C_S–V_S complex with both defects in the same S plane of free-standing monolayer 2H-MoS2; HSE06 (remark: not checked against measurements); formation energy when neutral (from graphite and α-S) 6.96 eV
Re_W in freestanding 1L WSe2 (2H phase, biaxial strain ε = +2%); rev-vdW-DF2 (remark: a lower bound, as the guest's own compounds aren't counted; not checked against measurements); formation energy when neutral (W-rich, with Re from hcp Re) 1.48 eV; formation energy when neutral (Se-rich, with Re from hcp Re) 0.03 eV